| crystal | symmetry | theory | bandgap calculated with the DD-RSH-CAM functional [eV] |
|---|---|---|---|
| CdBeGe₂As₄ | I-4 | DD-RSH-CAM | 1.02 |
| In₂Ca₃O₆ | I4/mmm | DD-RSH-CAM | 3.61 |